| compound | case | theory | remark | enthalpy change from the free reactants at 298 K [kJ mol⁻¹] |
|---|---|---|---|---|
| the product complex of the gas-phase reaction Si(CH3)3(N(CH3)2) + Si(NH2)(OSiH3)3 → Si(CH3)3(NHSi(OSiH3)3) + HN(CH3)2 | singlet; second reactant: a molecular model of an amino group on oxide; surface modeled: silicon oxynitride | PW6B95-D3(BJ)//ωB97X-D3(BJ) | not checked against measurements | -56.0 |
| product complex for the gas-phase abstraction reaction RhF₆ + CH₃ → RhF₅ + CH₃F | spin triplet | PBE0-D3(BJ)//ωB97X-D3(BJ) | not checked against measurements | -357.6 |
| an intermediate of the gas-phase ligand exchange WO2Cl2 + BH3 → WH(O)2Cl + BH2Cl | singlet, whose only reacting bonds are the old W-Cl and the new W-H, off the path | r²SCAN-D4//ωB97X-D3(BJ) | not checked against measurements | -97.0 |
| reactant complex of the gas-phase reaction Hf(CH3O)3Cp + Si(OH)2(OSiH3)2 → Hf(OSi(OH)(OSiH3)2)(CH3O)3 + CpH | singlet; second reactant: a molecular model of a geminal silanol; surface modeled: silica | PW6B95-D3(BJ)//ωB97X-D3(BJ) | not checked against measurements | -62.2 |
| product complex (PC) for the ligand exchange Hf(CH₃O)₄(g) + Al(CH₃)₃(g) → Hf(CH₃O)₃(CH₃)(g) + Al(CH₃O)(CH₃)₂(g) | singlet state | PW6B95-D3(BJ)//ωB97X-D3(BJ) | not checked against measurements | -172.5 |
| reactant complex of the gas-phase abstraction Ru(cymene)(tmm) + CH3 → Ru(cyclo[C(C(CH3)2)CHCHC(CH3)CHCH])(tmm) + CH4 | doublet; cymene: p-cymene, tmm: trimethylenemethane | r²SCAN-D4//ωB97X-D3(BJ) | not checked against measurements | -2.6 |
| gas-phase ligand-exchange intermediate (reactants Ni(CH₂CHCH₂)₂ + AlH₃, products NiH(CH₂CHCH₂) + AlH₂(CH₂CHCH₂)) | 2S+1 = 1, both reactant-side and product-side bonds present | PBE0-D3(BJ)//ωB97X-D3(BJ) | not checked against measurements | -105.0 |
| product complex of the gas-phase silylation RhCp(CO)2 + SiH4 → Rh(SiH3)(CO)2 + CpH | singlet state | ωB97M-V//ωB97X-D3(BJ) | not checked against measurements | 27.5 |
| product complex (PC) for the silylation ZrCl₄(g) + SiHCl₃(g) → Zr(SiCl₃)Cl₃(g) + HCl(g) | singlet state | r²SCAN-D4//ωB97X-D3(BJ) | not checked against measurements | 163.1 |
| reactant complex of the gas-phase reaction HfCpCl3 + SiH3OH → Hf(OSiH3)CpCl2 + HCl | singlet; second reactant: a molecular model of a lone silanol, in its smallest model; surface modeled: silica | ωB97M-V//ωB97X-D3(BJ) | not checked against measurements | -48.1 |
| product complex of the gas-phase abstraction Mo(PhEt)2 + OH → Mo(cyclo[C(CHCH3)CHCHCHCHCH])(PhEt) + H2O | doublet; PhEt: ethylbenzene | r²SCAN-D4//ωB97X-D3(BJ) | not checked against measurements | -154.9 |
| the reactant complex of the gas-phase oxidative addition Ir(MeCp) + SiH2Cl2 → Ir(SiH2Cl)(MeCp)Cl | triplet | PBE0-D3(BJ)//ωB97X-D3(BJ) | not checked against measurements; strong spin-orbit coupling is left out | -14.6 |